Calculated properties

F-43m GaP containing 3.9×10²⁰ cm⁻³ of Te_P defects (1.56% of P sites), neutral dopants in a periodic supercell, undoped r2SCAN lattice parameters, without SOC; LAK on r²SCAN geometries (remark: the same calculation in HSE06 missed its lab check; the sampled k-points may miss some valleys); Fermi level position with respect to the valence band edge (EF − Ev): 2.363 eV; optical m* for n-type carriers: 0.400 m_0; bare free-carrier plasmon energy: 1.15 eV
gaseous ZrCl3(OAc), name: (acetato)trichlorozirconium; CCSD(T)//ωB97X-D3(BJ) (remark: not checked against measurements); vertical IP: 11.40 eV; adiabatic ionisation energy: 10.44 eV; vertical electron affinity EA_v: 0.76 eV; adiabatic electron affinity Eea: 1.26 eV; VDE (anion): 1.79 eV
NO adsorption on fluorinated β-Ga2O3(010) (2.9 F_t and 8.7 F_br per nm²), molecularly adsorbed at 0.73 per nm²; r²SCAN+rVV10 (remark: the surface is metastable, as it has a lower form); shortest N_ads–Ga_surf bond distance: 2.26 Å; largest change in d(N–O) from the free to the adsorbed molecule: -0.013 Å
hexagonal lanthana, Hf_La–N_O center, minimum-energy configuration at every charge state; HSE06 (remark: the supercell may bias an open shell's anisotropy; not checked against measurements); lowest principal value of the elastic dipole tensor for q = -1, EF = E_VBM (positive = expansive): -4.3 eV; intermediate principal component of the defect elastic dipole in charge state -1, Fermi energy at the valence-band maximum, positive for a defect that expands the host: 0.2 eV; elastic dipole tensor, max. principal value (q = -1, EF at VBM, > 0 for expansion): 2.6 eV
amorphous TiSi2O6, one He atom; PBE0-D3(BJ) on r²SCAN+rVV10 geometries (remark: not checked against measurements; a learned potential made the glass; in some cells counted from a lower form of the glass); median over 5 cells of the minimum solution energy (relative to the free gas, negative if bound): -0.06 eV
interstitial H near the interface of monoclinic HfO2(001) on amorphous SiO2, 0.2 Å into the amorphous SiO2 from interface 2, bonded to 1 O at charge +2, bonded to 1 Hf + 1 Si at charge -1; HSE06 (remark: one site in one model; this method missed its lab check); one third of the trace of the 17O hyperfine tensor A, atom with the most spin, charge state +2: -36.9 MHz
amorphous In-Ga-Zn oxide (In:Ga:Zn = 1:3:2), Ga atom (bonded to 4 O; 3.93 Å from the defect) at an O vacancy holding one H (charge -1; as H on metal; the missing O was bonded to 2 Ga and 2 Zn; nearest metals Ga at 1.8 Å, Zn at 2.2 Å, Ga at 2.4 Å, Zn at 3.3 Å and Ga at 3.6 Å); r²SCAN (remark: not checked against measurements; a learned potential made the glass; metals trap two of the electrons, and in HSE06 such forms are almost never as stable as charge +1; without the cell's charged background, about 0.2 eV higher per unit of positive charge; with the core hole its sign may differ); initial-state chemical shift of the Ga 1s binding energy from its mean in the defect-free film: 0.13 eV; initial-state contribution to the Ga 1s binding energy shift, referenced to the same atom with no defect present: 0.03 eV
alpha-Al2O3 in R-3c, C on O's site next to F on O's site, in its lowest form at each charge; HSE06 (remark: the supercell may bias an open shell's anisotropy; not checked against measurements); formation energy change ΔE_form of the defect in charge state 0 for a -1.5% hydrostatic change in cell volume: 186 meV; formation energy change ΔE_form of the defect in charge state 0 for a +1.5% hydrostatic change in cell volume: -186 meV; change in defect formation energy at -2% biaxial strain in the (001) plane for charge state 0: 344 meV; change in defect formation energy at +2% biaxial strain in the (001) plane for charge state 0: -368 meV; change in defect formation energy at -1% strain under uniaxial stress along [100] for charge state 0, most favorable orientation: 48 meV; change in defect formation energy at +1% strain under uniaxial stress along [100] for charge state 0, most favorable orientation: -75 meV